Simulation summary

gaseous Fe(CO)3(thf), name: tricarbonyl(tetrahydrofuran)iron / ωB97M-V//ωB97X-D3(BJ) / Fe 3d character of the orbital vacated on vertical ionization: 57 % / C 2p character of the orbital vacated on vertical ionization: 21 % / O 2p character of the orbital vacated on vertical ionization: 17 % / rms radius of the hole orbital for vertical ionization: 1.6 Å